## 16-formula-unit rock-salt MgO supercell with 1 Li_Mg and 1 F_O, lowest-energy arrangement found, stress-free, space group I4mm, pseudocubic axes with a ≤ b ≤ c, single domain at 0 K, clamped strain
r²SCAN+rVV10 with PBEsol's Born charges and ε∞ results
remark: not checked against measurements; r2SCAN+rVV10 misses the rise in permittivity seen in real (Be,Mg)O films
ε_r along c between E = −1 and +1 MV/cm: 9.74
P_ind along c (E = 1 MV/cm): 0.77 μC/cm²
energy storage density at 1 MV/cm along c: 0.39 J/cm³

## Ir(111), with a quarter layer of O in fcc hollows (2×2), C atom (bonded to 3 H and Si) of intact adsorbed SiMeCl3, coverage 0.98 per nm²
PBEsol ΔSCF on r²SCAN+rVV10 geometries results
remark: its lab check passed, but had no case like this; at best metastable, as a reacted form is lower
BE(C 1s) relative to the Fermi edge with single-line experimental calibration: 284.35 eV

## a-In–Ga–Zn–O with cation ratio In:Ga:Zn = 1:3:6, O atom (bonded to 1 In and 3 Zn; 2.89 Å from the defect) at an O vacancy holding one H (charge +1; as H on metal; the missing O was bonded to 4 Zn; nearest metals Zn at 1.8 Å, Zn at 2.1 Å, Zn at 2.7 Å, Zn at 2.8 Å and Ga at 3.5 Å)
HSE06 on r²SCAN geometries results
remark: such values missed their lab check; a learned potential made the glass
C_Q (e²qQ/h) of ¹⁷O: -1.37 MHz

## unfunctionalized NiAl(110), ordered monolayer of the phosphonic acid C12H24F3O3P (R-PO(OH)2 → RPO3H* + ½ H2, R = 12,12,12-trifluorododecyl), grafting density 4.33 molecules/nm², 1 per simulation cell
rev-vdW-DF2 results
remark: this kind of calculation missed its lab check
d_SAM (top uncoated-surface atom to top adsorbate atom, excl. H): 16.6 Å

## bare amorphous Al2O3, surface Al atom (bonded to 3 O, and to Cl of the adsorbate; 0.5 Å below the adsorbate-free surface's top heavy atom) beside intact adsorbed AlCl3, coverage 0.90 per nm²
r²SCAN ΔSCF on r²SCAN+rVV10 geometries results
remark: its lab check passed, but had no case like this; one small patch, and a learned potential made the glass; partly dissociated, with a bond stretched by over 18%; a bond of the surface opens
ΔE_B(Al 2p3/2) relative to the substrate line: 0.77 eV
initial-state contribution to the substrate-referenced aluminum 2p3/2 binding-energy shift: 0.68 eV
relaxation contribution to the Al 2p3/2 chemical shift with respect to the substrate peak: 0.09 eV

## amorphous In-Ga-Zn oxide (In:Ga:Zn = 1:4:1), O atom (neighbours Ga at 1.83 Å (which has 4 O), Ga at 1.90 Å (4 O), Zn at 2.00 Å (4 O); 2.4 Å from the defect) at an O vacancy (charge +2; the missing O was bonded to 2 Ga and 1 Zn; nearest metals Ga at 2.3 Å, Zn at 2.4 Å, Ga at 2.6 Å, Ga at 3.5 Å and Ga at 3.6 Å)
r²SCAN with a full core hole results
remark: such values missed their lab check; a learned potential made the glass
O K-edge NEXAFS onset shift referenced to the same atom without the defect: 0.13 eV
O K-edge NEXAFS centroid shift referenced to the same atom without the defect: -0.21 eV

## amorphous InGaZnO4 (cooled at 270 K/ps), In atom (neighbours O at 2.07, 2.10, 2.13, 2.13 and 2.17 Å; nearest metal Ga at 3.10 Å; 5.12 Å from the defect) at an O vacancy holding one H (charge 0; as H on metal; the missing O was bonded to 1 In, 1 Ga and 2 Zn; nearest metals Ga at 1.8 Å, Zn at 1.9 Å, Zn at 2.2 Å, In at 2.4 Å and Zn at 3.4 Å)
HSE06 on r²SCAN geometries results
remark: not checked against measurements; a learned potential made the glass; it may ionize in a larger cell; this method's Ga and In couplings were 30 to 70% too small in two measured radicals; the isotropic part lacks core polarization; this form is never the stable one in HSE06
isotropic hyperfine interaction with the indium-115 nucleus: 124 MHz
¹¹⁵In HFCC (smallest-magnitude principal component): 122 MHz
principal hyperfine parameter A_ii of ¹¹⁵In (second largest in magnitude): 122 MHz
A_max(¹¹⁵In) (hyperfine principal value of largest magnitude): 127 MHz

## hexagonal lanthanum oxide, scandium substituting for lanthanum (Sc_La), charge -1, spin 1/2, about Cs symmetry, nucleus: La with 7 O at 2.32 to 2.75 Å, 3.98 Å from the atom with the most spin, mean of 2 alike
HSE06 results
remark: the cell is far too small for this state
site spin magnetisation (Voronoi-cell integration): 0.005 electrons
d-projected spin magnetization within the atom's PAW sphere: 0.003 electrons
f-projected spin magnetization within the atom's PAW sphere: 0.002 electrons

## a-In–Ga–Zn–O with cation ratio In:Ga:Zn = 3:2:1, O atom (neighbours Ga at 1.83 Å (which has 4 O), Ga at 1.88 Å (4 O), Ga at 1.92 Å (5 O); 2.4 Å from the defect) at an O vacancy (charge 0; the missing O was bonded to 2 In and 2 Ga; nearest metals In at 1.9 Å, Ga at 2.2 Å, In at 2.3 Å, Ga at 2.4 Å and In at 2.9 Å)
LAK with a full core hole on r²SCAN geometries results
remark: such values missed their lab check; a learned potential made the glass
O K-edge NEXAFS onset shift referenced to the same atom without the defect: -0.01 eV
O K-edge NEXAFS centroid shift referenced to the same atom without the defect: -0.05 eV

## gaseous SiH3(OEt), name: ethoxysilane
binary-encounter-Bethe (BEB) theory on G0W0 levels//ωB97X-D3(BJ) results
remark: not checked against measurements
incident electron energy at maximum ionization cross section: 74 eV

## amorphous oxide of In and Ga in the atomic ratio 1:5, Ga atom (with a share of the trapped electrons; neighbours O at 1.87, 1.89 and 1.91 Å; nearest metal In at 2.74 Å; 1.62 Å from the defect) at an O vacancy (charge 0; the missing O was bonded to 1 In and 2 Ga; nearest metals Ga at 1.6 Å, Ga at 2.1 Å, In at 2.2 Å, Ga at 3.0 Å and Ga at 3.3 Å)
r2SCAN results
remark: a learned potential made the glass
excess s-electron population in the atomic sphere over that of the same atom in the absence of the defect: 0.14

## α-quartz SiO2(10-10) with 7.6 vicinal silanols per nm², Al atom (in C2H6Al; bonded to 2 C, and to 2 O of the surface) of the adsorbed product of the step O-H* + AlMe3 → O-AlMe2* + CH4, coverage 0.76 per nm²
r²SCAN+rVV10 results
remark: the product may have lower forms
bond distance R(Al–C): 1.95 Å
d_min(Al_ads–O_surf): 1.80 Å
d_max(Al–O) to the surface: 1.98 Å
z coordinate relative to the highest non-hydrogen atom of the slab without adsorbate: 1.0 Å

## titanium nitride [No. 225], Re_i migration
r2SCAN results
remark: not checked against measurements
migration barrier in all three dimensions: 1.25 eV
solution energy at the highest saddle point, relative to bulk Re: 12.36 eV

## Ti2N [P42/mnm], Y migration by the vacancy mechanism, on Ti's site, paired with a vacancy of Ti
r2SCAN results
remark: not checked against measurements
solute–vacancy binding enthalpy at 0 K (positive when the pair is bound): 0.37 eV

## clean (111)-oriented Cu2O surface, C atom (bonded to 2 C and N) of intact adsorbed aniline, at a coverage of 0.81/nm²
r²SCAN ΔSCF on r²SCAN+rVV10 geometries results
remark: not checked against measurements; another termination may be more stable; the surface is metastable, as it has a lower form; includes a rearrangement of the slab; less sure, as electrons probably drifted into a level that the hole pulls down
C 1s core-level shift relative to C bonded to N and 2 C in gas-phase aniline: -0.21 eV
final-state (screening) part of the C 1s shift (relative to C bonded to N and 2 C in gaseous aniline): -1.78 eV

## LuSi [Cmcm], randomly placed Lu atoms on Si sites, 6.2 per 100 lattice sites, or 12% of the Si sites
r²SCAN on PBEsol geometries results
remark: many defects may have changed form on relaxing; a cell changed shape, which a film might not allow
approximate relative contribution of lutetium to the PDOS at E_F: 90 %
approximate relative contribution of silicon to the PDOS at E_F: 10 %

## second transition state in the aqueous cleavage of the Si-O bond of Si(OH)2-O in the ring Si(OH)2O(SiH2O)2 (a cluster model of strained SiO2) by H3PO4 with H3O⁺, 3 further explicit waters, etchant at 1 mol/L, its parts already together, associative path; at this point: 2 H transfers
ωB97M-V/SMD//B3LYP-D4 results
WBI of the Si–O bond to the leaving group: 0.67
q_IAO(central Si): 1.89 e
intrinsic atomic orbital (IAO) charge of the departing oxygen: -1.00 e

## HI/Mo(110) with 1.7 preadsorbed C6H5C2H5 per nm², 1.75 nm² cell, PhEt: ethylbenzene
optB88-vdW//rev-vdW-DF2 results
remark: the same calculation in rev-vdW-DF2 missed its lab check on clean surfaces; an adsorbed state may be short-lived; the search may have missed a lower arrangement of the layer; the clean surface's cell may differ in width
ΔE_ads relative to the clean surface (positive = weaker adsorption): 0.03 eV

## (111)-oriented silicon passivated with one hydrogen atom on each topmost atom, ordered monolayer of the alkene C8H7F9 (Si-H* + R-CH=CH2 → Si-CH2CH2R*, R = 1H,1H,2H,2H-perfluorohexyl), grafting density 3.13 molecules/nm², 2 per simulation cell
rev-vdW-DF2 results
number of tail bonds in the gauche conformation: 0 per cell
⟨N_bonds⟩ (molecule–surface): 1 per molecule
average distance from the adsorbate's C to the surface Si atoms it is bonded to: 1.92 Å

## amorphous In-Ga-Zn oxide (In:Ga:Zn = 1:2:1), Ga atom (bonded to 5 O; 3.61 Å from the defect) at an O vacancy (charge 0; the missing O was bonded to 1 In and 3 Ga; nearest metals Ga at 1.4 Å, In at 2.0 Å, Ga at 2.3 Å, Ga at 2.6 Å and Ga at 3.5 Å)
HSE06 on r²SCAN geometries results
remark: such values missed their lab check; a learned potential made the glass
⁷¹Ga quadrupole coupling C_Q (eQV_zz/h): 7.2 MHz

## CuAu-I ordered In0.5Ga0.5As, Ca_i migration, an ordered alloy, path: the lowest for long-range travel within one plane, charge +2
r2SCAN results
remark: not checked against measurements
migration energy ΔE_m: 1.24 eV

## additional N atom in a-Ir45Ta55, in one cell, at the highest saddle of the easiest endless path, with nearby atoms Ta 1.98, Ir 2.05, Ta 2.12, Ta 2.37 Å away, without zero-point energy
PBEsol on rescaled r²SCAN geometries results
remark: not checked against measurements; for H in metallic glasses such barriers are mostly above the measured ones; a learned potential made the glass
E_a for permeation from N2(g) per atom: 0.21 eV
E_a,diff: 3.41 eV

## amorphous La2Si2O7, reaction Si-O + H2 → Si-H + H-O of one molecule with one Si-O bond, at one 1.63 Å bond picked as typical, with the attacked Si bonded to 4 O, and the leaving O to 1 Si and 2 La at angles of 103° and 134° to the bond
transition-state theory on r²SCAN+rVV10 results
remark: not checked against measurements; a learned potential made the glass; other bonds change too; the search is unsure in glasses with a metal; the highest of 2 saddles; no tunnelling or back reaction
base-10 logarithm of the per-bond reaction rate in s⁻¹ under equilibrium with the gas phase (p = 1 bar, T = 400 °C): -13.5
base-10 logarithm of the per-bond reaction rate in s⁻¹ under equilibrium with the gas phase (p = 1 bar, T = 900 °C): -5.0

## P42/nmc tetragonal Hf0.5Zr0.5O2, Pr on 18.8% of cation sites, compensating O vacancies on 4.69% of O sites, relaxed lattice parameters and positions (zero stress), one Hf13Zr13Pr6O61 SQS, no configurational averaging
r²SCAN+rVV10 results
remark: the tetragonal cell is distorted, and is tetragonal only on average; the cell is held, and may deform if free; nearer to cubic than to tetragonal
mean Born effective charge on Pr atoms: 4.15 e
mean Born effective charge on Hf atoms: 5.26 e
mean Born effective charge on Zr atoms: 5.35 e
mean Born effective charge on O atoms: -2.67 e

## wurtzite GaN [P63mc], Mn on Ga's site next to Si on Ga's site, charge +1, spin 2, about Cs symmetry
PBEsol on HSE06 geometries results
summed spin population Σρ(Ga): 0.14 electrons
summed spin population Σρ(Mn): 3.57 electrons
summed spin population Σρ(N): 0.28 electrons
summed spin population Σρ(Si): 0.01 electrons

## GaEt3 adsorbed on bare rutile SnO2(110), molecular adsorption, coverage 0.78 nm⁻²
r²SCAN+rVV10 results
remark: partly dissociated, with a bond stretched by over 18%; the gap nearly closes, so it's sensitive to the cell and method; at best metastable, as a reacted form is lower in r2SCAN+rVV10
nonlocal vdW term of the adsorption energy: -0.63 eV

## ZrO2(-111) (monoclinic, clean surface), ordered monolayer of the carboxylic acid C12H25NO2 (R-COOH → RCOO* + H*, R = 11-aminoundecyl, H* on a surface anion), grafting density 4.51 molecules/nm², 2 per simulation cell
rev-vdW-DF2 results
remark: not checked against measurements
reaction energy per molecule relative to the uncoated surface and gas-phase molecules (negative = favorable): -2.87 eV
area-normalised energy of reaction between the uncoated substrate and the vapour (negative when exothermic): -12.9 eV/nm²

## CF4 on Pt(111)
r²SCAN+rVV10//rev-vdW-DF2 results
remark: the same calculation in rev-vdW-DF2 missed its lab check on binding energies
G_ads (harmonic), 10 Pa, 200 °C: 0.79 eV
G_ads (harmonic), 10 Pa, 300 °C: 0.99 eV
G_ads (harmonic), 10 Pa, 400 °C: 1.19 eV

## copper dialuminide [No. 140], O-S interstitial pair, θ phase, 96-atom host supercell, pair separation 2.84 Å, 2 common host neighbors, O coordinated by 4 Al and S by 4 Al
r2SCAN results
remark: leaves out electrons at density maxima between the atoms
O Bader charge: -1.80 e
S Bader charge: -1.78 e

## m-hafnium oxide, lanthanum–zirconium complex (La_Hf–Zr_Hf), charge +1, spin 1, about C1 symmetry, nucleus: O with 1 O at 2.10 Å and 4 Hf at 2.20 to 2.45 Å, 4.9 Å from the atom with the most spin
r²SCAN on HSE06 geometries results
¹⁷O quadrupolar coupling constant C_Q: -6.39 MHz
site spin magnetisation (Voronoi-cell integration): 0.416 electrons

## ZrSi2 [Cmcm], interstitial Cr
RPBE on r²SCAN geometries results
remark: not checked against measurements
heat of solution of Cr from bulk chromium: 0.41 eV

## 4H-silicon carbide, scandium substituting for silicon paired with vanadium substituting for silicon, Si(k) and Si(k) sites, total magnetization 1 μ_B (q = -1) and 2 μ_B (q = -2)
r²SCAN + one-dimensional multiphonon theory with HSE06 coupling results
remark: the pair isn't bound at some charges; such values missed their lab check badly, and real capture can be far faster
direct NMP electron capture cross section, 300 K, charge state -1: 1.9e-18 cm²